Task: estimate the ωB97M-V/SMD//B3LYP-D4 with 12 explicit outer waters result for the aqueous equilibrium [Co(H2O)6]²⁺ + C3H4N2 ⇌ [Co(C3H4N2)(H2O)5]²⁺ + H2O (ligand, in any protonation state: imidazole) (remark: this method missed its lab check; the method's mean absolute error on like measurements is 1.8 log units).
Answer: log10 of the binding constant at 25 °C 4.2 and standard Gibbs energy of reaction at 25 °C -23.9 kJ/mol

Q: What does r2SCAN give for Cd replacing Al (Cd_{Al}) in w-aluminium nitride (spin magnetic moments of 2 and 1 μB in charge states +1 and 0, respectively) (remark: such values missed their lab check)?
A: The emission width at 0 K (electron capture at charge +1) is 0.41 eV.

Task: estimate the transition-state theory on RPBE//r2SCAN+rVV10 result for the reaction O-SiMe2(NMe2)* + H2O → O-SiMe2(OH)* + HNMe2 (co-reactant's ligand exchange; following O-H* + SiMe2(NMe2)2 → O-SiMe2(NMe2)* + HNMe2; the grafted Si is bonded to one O of the surface) on hydroxylated monoclinic HfO2(-111), with 2.3 terminal OH and 2.3 bridging OH per nm² (1.31 nm² cell) (remark: r2SCAN+rVV10 missed its lab check on barriers; a higher saddle may lie on the way; the barrier may be largely the molecule's release from another site).
Answer: log10 of the rate of crossing the barrier in s⁻¹ (from the gas at 1 Torr, per free site, 200 °C) -9.3, log10 of the rate of crossing the barrier in s⁻¹ (from the gas at 1 Torr, per free site, 300 °C) -7.5, log10 of the rate of crossing the barrier in s⁻¹ (from the gas at 1 Torr, per free site, 400 °C) -6.2, log10 of the rate constant of crossing the barrier in s⁻¹ (from the adsorbed state, 100 °C) -8.1, log10 of the rate constant of crossing the barrier in s⁻¹ (from the adsorbed state, 200 °C) -3.8 and log10 of the rate constant of crossing the barrier in s⁻¹ (from the adsorbed state, 300 °C) -1.0

Q: What does r2SCAN ΔSCF on r2SCAN+rVV10 geometries give for a Cl atom (bonded to Mo, and to 3 Mo of the surface; one of 2 alike) of intact adsorbed MoCl5 on clean Mo(110) surface (adsorbed at an areal density of 0.89/nm²) (remark: its lab check passed, but had no case like this; may be in another magnetic state; at best metastable, as a reacted form is lower)?
A: The core-level Cl 2p3/2 binding energy (from the Fermi level, calibrated to one measured line) is 199.44 eV.

Task: estimate the r2SCAN result for an In atom (neighbours O at 2.12, 2.18, 2.21 and 2.21 Å; H at 1.80 Å; nearest metal In at 3.26 Å; 1.8 Å from the defect) at an O vacancy holding one H (charge 0; as H on metal; the missing O was bonded to 3 In; nearest metals In at 2.1 Å, In at 2.5 Å, In at 2.5 Å, In at 3.3 Å and In at 3.6 Å) in In₂O₃ (amorphous) (remark: a learned potential made the glass; it may ionize in a larger cell; this form is never the stable one in HSE06).
Answer: net s spin on the atom (in its PAW sphere) 0.014 electrons, net p spin on the atom (in its PAW sphere) 0.016 electrons and net d spin on the atom (in its PAW sphere) 0.002 electrons

Task: estimate the r2SCAN ΔSCF on r2SCAN+rVV10 geometries result for a surface W atom (bonded to H and 10 W; level with the adsorbate-free surface's top heavy atom; one of 3 alike) beside reacted H2 (split into 2 × H (on W)) on bare W(110) (coverage 0.88 per nm²) (remark: its lab check passed, but had no case like this; other products may be lower).
Answer: core-level W 4f7/2 binding energy (from the Fermi level, calibrated to one measured line) 31.22 eV, core-level W 4f7/2 binding-energy shift (relative to the substrate's own line) -0.18 eV, initial-state part of the W 4f7/2 shift (relative to the substrate's own line) 0.02 eV and final-state (screening) part of the W 4f7/2 shift (relative to the substrate's own line) -0.20 eV

Q: What does r2SCAN give for an O atom (bonded to 2 In, 1 Ga and 1 Zn at 1.84 to 2.40 Å) in low-density amorphous InGaZnO₄ (5.24 g/cm³) (sample 2, generated by quenching, no defect introduced) (remark: such values missed their lab check; a learned potential made the glass)?
A: The quadrupole coupling C_Q of ¹⁷O is -3.23 MHz and the field-gradient asymmetry η is 0.87.

Q: What does rev-vdW-DF2 give for Ta(N(CH3)2)3N adsorbed on N-terminated ε-TaN(10-11)?
A: The net Bader charge on the adsorbate is -0.63 e, the work function change on adsorption (one adsorbate per 1.96 nm²) is -0.71 eV and the highest harmonic wavenumber of the adsorbate is 3029 cm-1.

Task: estimate the PBEsol + Landauer transport result for Ta at the (10-12)[1-210] symmetric tilt grain boundary in hcp Ru (substituting for Ru, 1.46 solute atoms per nm²) (remark: the same calculation in r2SCAN missed its lab check on pure metals' clean boundaries; may not be converged).
Answer: specific resistance added to the clean boundary's 0.006 fΩ m², specific resistance 0.550 fΩ m², mean electron reflection probability 48.8 % and Landauer conductance per area 0.8876 ×10¹⁵ S/m²

Task: estimate the PBEsol ΔSCF on HSE06 geometries result for an In atom (bonded to 5 O at 2.07 to 2.23 Å; 4.9 Å into the amorphous InGaZnO4 from the interface) in a stack of a-SiO₂/a-InGaZnO₄ stack (model 2) (remark: atoms' shifts narrowly missed their lab check; one small model of the interface).
Answer: core-level In 3d binding-energy shift (relative to the mean line inside the amorphous InGaZnO4) -0.15 eV, initial-state part of the In 3d shift (relative to the mean line inside the amorphous InGaZnO4) -0.17 eV and final-state (screening) part of the In 3d shift (relative to the mean line inside the amorphous InGaZnO4) 0.02 eV

Task: estimate the ωB97X-D3(BJ) result for gaseous InMe2(OiPr) (name: isopropoxodimethylindium).
Answer: zero-point energy 4.613 eV

Task: estimate the r2SCAN-D4//ωB97X-D3(BJ) result for the gas-phase EI fragmentation pathway BrF₄ + e⁻ → BrF₃ + F⁺ + 2e⁻ (remark: not checked against measurements).
Answer: thermochemical threshold energy at 0 K 19.13 eV

Task: estimate the ωB97X-D3(BJ) result for the gas-phase addition of N₂H₄ to WOCl₄ to form W(NH₂NH)(OH)Cl₄.
Answer: reaction entropy at 298 K and 1 bar -172.9 J/(mol K) and zero-point contribution to the reaction enthalpy 6.8 kJ/mol

Task: estimate the transition-state theory on ωB97M-V//PBE0-D3(BJ) result for the gas-phase reaction SiMe3(OEt) + H2O → SiMe2(OH)(OEt) + CH4 (remark: not checked against measurements; the barrier from the reactants' complex may be much higher).
Answer: log10 of the rate per molecule in s⁻¹ under 100 Pa of the co-reactant (200 °C) -17.9, log10 of the rate per molecule in s⁻¹ under 100 Pa of the co-reactant (300 °C) -14.4 and log10 of the rate per molecule in s⁻¹ under 100 Pa of the co-reactant (400 °C) -12.0

Task: estimate the a mean-field microkinetic model on rev-vdW-DF2 (worse than guessing on published processes) result for ABC-type thermal ALD of Ir on Ir(111) (A = IrCp(CO)2, B = O₂, C = NH₃) (doses: 10 Pa for 2 s then 100 Pa for 10 s then 100 Pa for 10 s, with 5 s purges) (remark: this model missed its lab check; the precursor already loosens a ligand as it lands; the model has no sink for the precursor's carbon, so any that stays limits growth; etching; that may be false, as this functional puts deposition too far uphill; the outcome rests on a by-product's vapour pressure, which is very unsure; etching may be this functional's error).
Answer: net Ir growth per cycle (400 °C) -2.7 atoms/nm²

Task: estimate the rev-vdW-DF2 result for Al(C₂H₅)Br₂ on Al-terminated Al₃Ta(110).
Answer: zero-point energy change on adsorption 0 eV, net Bader charge on the adsorbate -0.85 e, work function change on adsorption (one adsorbate per 1.4 nm²) 0.32 eV and highest harmonic wavenumber of the adsorbate 2997 cm-1

Q: What does r2SCAN give for an ordered alloy with Ge on 1 of 16 Si sites in elemental silicon (Si) in Fd3̄m (neutral Si₁₅Ge supercell, space group F4̄3m, (111)[112̄] shear, all other stress components relaxed)?
A: The strain energy (at 21% shear strain) is 132.0 meV/atom, the strain energy (at 24.5% shear strain) is 169.8 meV/atom, the strain energy (at 28% shear strain) is 209.7 meV/atom, the strain energy (at 31.5% shear strain) is 251.1 meV/atom, the strain energy (at 33.2% shear strain) is 272.2 meV/atom and the strain energy (at 34.1% shear strain) is 282.6 meV/atom.

Q: What does r2SCAN+rVV10 give for Pca21-phase Hf₀.₅Zr₀.₅O₂ doped with 6.25% Y and 6.25% Gd (cation-site basis) and containing 3.12% compensating O vacancies (O-site basis) (zero stress, single Hf₁₄Zr₁₄Y₂Gd₂O₆₂ SQS, single domain, axis 1 ∥ long axis, axis 3 ∥ P (fluorite reference)) (remark: not checked against measurements)?
A: The piezoelectric constant e33 is -0.79 C/m², the piezoelectric constant e31 is -0.07 C/m², the piezoelectric constant e32 is -1.20 C/m², the piezoelectric constant e15 is 0.21 C/m² and the piezoelectric constant e24 is 0.72 C/m².

Task: estimate the RPBE + defect scattering theory result for a Hf-site vacancy (V_{Hf}) in dihafnium silicide (Hf₂Si) in I4/mcm (remark: not checked against measurements).
Answer: residual resistivity in the dilute limit (averaged over directions) 96.3 μΩ cm per at.%

Task: estimate the DD-PBE0 on r2SCAN geometries result for amorphous MgAl₂O₄ with one added Mg atom (defect charge +2, ensemble average over cells) (remark: not checked against measurements; a learned potential made the glass).
Answer: barrier to migrate 10 Å from its lowest site 1.92 eV

Q: What does PBE0-D3(BJ)/SMD//B3LYP-D4 give for the aqueous cleavage of the Si-Si bond of Si(OH)-Si at a corner of a ten-atom cage cut from silicon and capped with H, as on a (111) face (a cluster model of silicon) by water (3 further explicit waters, in pure water, associative path) (remark: this method missed its lab check; in ωB97M-V/SMD it lies below a neighboring minimum, so is no barrier from that side)?
A: The Gibbs energy of the third transition state relative to the separated reactants (2 H transfers, 25 °C) is 96.1 kJ/mol.

Task: estimate the DD-RSH-CAM result for Pt in an interstitial position (Ptᵢ) in zinc blende indium monophosphide in F4̄3m (remark: a lower state may be missing; this method missed its lab check on levels).
Answer: zero phonon line (electron capture at charge +1) 1.03 eV, relaxation energy (electron capture at charge +1) 0.20 eV, mean phonon energy (electron capture at charge +1) 26 meV, lower bound on the Huang Rhys factor (electron capture at charge +1) 7.6, classical barrier to nonradiative capture (electron capture at charge +1) 0.87 eV and emission peak if radiative (electron capture at charge +1) 0.83 eV

Task: estimate the PBEsol + Boltzmann transport result for fcc Cu(100) capped with a thin melt-quenched TiN layer (layer areal density 45 atoms/nm², average of 2 samples, 102 Å² in-plane cell) (remark: the same calculation in r2SCAN missed its lab check; a learned potential made the layer; so thin a layer can crystallize, which makes the result depend on the cell).
Answer: diffuseness 1 - p of electron scattering (share of drift momentum lost, 0 if specular) 0.940 and added resistivity times thickness per surface of a thick film 10.78 μΩ cm nm

Task: estimate the r2SCAN+rVV10 result for the reaction HCl(g) → Cl(surface) + 1/2 H2(g) on Ag(100) + 18.1 Cl/nm² (adsorbed on the bare surface) (1.33 nm^2 surface supercell) (remark: this method missed its lab check; a rebuilt layer, which a real surface needn't reach).
Answer: mean reaction energy (from zero up to this coverage) -0.55 eV